| formula | symmetry | method | DOS at EF with SOC [per eV per atom] |
|---|---|---|---|
| Sr3Pd6Bi2Sb | P-3m1, no. 164 | r²SCAN | 0.35 |